Simulation summary

According to PBEsol ΔSCF on r2SCAN+rVV10 geometries, a Mg atom (in C5H5Mg; bonded to 5 C, and to 3 N of the surface) of the adsorbed product of the step N-H* + MgCp2 → N-Mg(C5H5)* + CpH on TiN(111), with a full layer of NH in the places of the next N (coverage 1.08 per nm²) (remark: its lab check passed, but had no case like this; an idealized termination; its calibration, in a metal, may not carry over; the product may have lower forms) has a Mg 2p3/2 binding energy (referenced to the Fermi level, calibrated to one measured line) of 50.20 eV. At the LDA on r2SCAN+rVV10 geometries level, an m-ZrO2 (001) slab in vacuum (P21/c, 6 cation layers) (3 H2O adsorbed on each surface per 27 Å² cell) (remark: not checked against measurements; sensitive to the arrangement of H) shows a vacuum-level difference ΔE_vac between the two sides (absolute value) of 0.00 eV. At the r2SCAN+rVV10 level, a gain peak (mostly the antisymmetric C-H stretch of CH3 bonded to C) in the infrared difference spectrum (after less before, reacting groups only, field normal to the surface, 20 cm-1 line width) of the step Si-H* + Mo(NtBu)2(NMe2)2 → Si-Mo(NtBu)2(NMe2)* + HNMe2 on hydrogen-terminated silicon (100)-(2×1) with one hydrogen atom at each end of every dimer (1.2 nm² per periodic cell) (remark: not checked against measurements; the product may have lower forms) shows a per-cell gain in infrared absorption intensity, given as that of one equally tall line of 24 km/mol. At the DFT-r2SCAN level, a C-on-O substitution next to a Sc-on-Hf substitution in o-hafnium oxide (Pca2_1) (charge +3, at a 3-fold site of O, C1 symmetry, local vibrational mode: the 2nd highest of 3, an asymmetric O-C-O stretch) shows a proportion of the vibrational mode's kinetic energy localised on the carbon of the defect of 0.65, a normalized kinetic energy distribution (KED) weight in the mode for a neighboring O atom 1.33 Å away from the defect's C of 0.24 and a normalized kinetic energy distribution (KED) weight in the mode for a neighboring O atom 1.31 Å away from the defect's C of 0.09.